In5Ga3TeSe7 in P3m1, neutral Se vacancy (site 7 of 7), 48-atom cell by rVV10 => computed HOMO-LUMO gap 0.033 eV
orthorhombic In$_{2}$Al in Fddd, (010) face, 4.8 Å thick film by r2SCAN => surface energy 0.56 J/m^2
orthorhombic Ag$_{2}$SnSSe$_{2}$ in Cmc2$_{1}$, (010) face, 10.9 Å thick film by r2SCAN => E$_{vac}$ − E$_{VBM}$ 5.72 eV
orthorhombic Y$_{2}$Au in Pnma, (010) face, 14.7 Å thick film by HSE06 => E$_{vac}$ − E$_{F}$ 3.25 eV
Ir2ZnGa in P4/mmm by GAM => mean density of states in a window of roughly ±0.4 eV centred on E$_{F}$ 0.314 states/eV per atom
rhombohedral BiFeO3 in R3c by r2SCAN+rVV10 => computed width of the largest electronic gap close to E$_{F}$ 1.903 eV, computed HOMO-LUMO gap 1.903 eV
trigonal RhPd in P3m1 by HSE06 => computed band gap 0.00 eV
monoclinic Cs$_{4}$PdPtTe$_{4}$ in C2/m by HSE06 => computed band gap 1.39 eV
TiCo$_{2}$Si, (110) slab, thickness of about 8 Å, with substitution of the outermost Co by Rh by PBEsol+DMFT => largest paramagnetic-state d-shell local moment at long times 0.363 μ_B, instantaneous d-shell moment (maximum over sites) 1.560 μ_B, ratio of the quasiparticle effective mass to the band mass 1.427
monoclinic CuF$_{3}$ in C2/m by r2SCAN+D3(BJ) => largest on-site spin moment 1.204 μ_B
Ti3MoRuCo in P4mm, Fe substituting for Mo, 1 in 4 by r2SCAN => substitutional energy -0.29 eV
orthorhombic MoPb$_{3}$O$_{8}$ in Immm by PBEsol => enthalpy of formation -1.27 eV per atom
Mg$_{2}$Rh, (110) slab, thickness of about 11 Å, with substitution of the outermost Mg by Ti by PBEsol => average distance from each atom to its closest neighbor 2.550 Å, height difference Δz between the highest and lowest atoms 8.739 Å, distance from a substituent to the closest unsubstituted atom of the slab 2.440 Å
monoclinic LaAuS$_{2}$ in Pc by HSE06 => computed width of the largest electronic gap close to E$_{F}$ 2.624 eV, computed HOMO-LUMO gap 2.624 eV
triclinic ZnGa$_{2}$S$_{2}$Te$_{2}$ in P1, neutral Zn vacancy, 35-atom simulation cell, with respect to the elemental phases by PBEsol => ΔE$_{f}$ 1.98 eV
tetragonal TaRuPd$_{2}$ in P4/mmm, Nb substituting for Ta, 1 out of 8 by HSE06 => mean density of states in a window of roughly ±0.4 eV centred on E$_{F}$ 0.495 states/eV per atom
orthorhombic Mn$_{3}$Si in Pmmn, (100) face, 10.2 Å thick film by PET-OMat-S (machine-learned potential) => surface energy 1.83 J/m^2
Y4NiPd3As4 in Pm by SevenNet-l3i5 (machine-learned potential) => bulk modulus B$_{0}$ 106 GPa
tetragonal Mg$_{4}$Pd$_{5}$Bi in P4/mmm by TM (remark: doubtful: it includes the strain energy of another functional's geometry) => enthalpy of formation -0.56 eV per atom
orthorhombic Ba$_{3}$Ir$_{4}$Ge$_{16}$ in Fmmm, neutral Ge vacancy (site 4 of 4), calculated in a cell of 46 atoms by optPBE-vdW => mean density of states in a window of roughly ±0.4 eV centred on E$_{F}$ 0.435 states/eV per atom
pyrite-type FeTe$_{2}$ in Pa$\bar{3}$, (001) face, 9.3 Å thick film by PBEsol => surface energy 0.98 J/m^2
cubic Zr$_{6}$PtPd in Pm$\bar{3}$, Hf substituting for Zr, 1 out of 24 by r2SCAN => mean density of states in a window of roughly ±0.4 eV centred on E$_{F}$ 1.053 states/eV per atom
Th7Te12 in P-6, neutral N interstitial, 38-atom cell by HSE06 => mean density of states in a window of roughly ±0.4 eV centred on E$_{F}$ 0.190 states/eV per atom
Hf$_{2}$Ni$_{4}$ZnIn, (10$\bar{1}$0) slab, thickness of about 7 Å, with substitution of the outermost Ni by Pd by HSE06 => E$_{vac}$ − E$_{F}$ 3.91 eV